Computed values

According to HSE06 ΔSCF on r²SCAN+rVV10 geometries, an In atom (bonded to 2 C and N, and to O of the surface) of intact adsorbed (3-dimethylaminopropyl)dimethylindium on bare amorphous InGaZnO4 (coverage 0.86 per nm²) (remark: not checked against measurements; one small patch, and a learned potential made the glass; partly dissociated, with a bond stretched by over 18%; at best metastable, as a reacted form is lower) has a core-level In 3d5/2 binding-energy shift (relative to In bonded to 3 C and N in gaseous InMe2(dmp)) of 1.72 eV.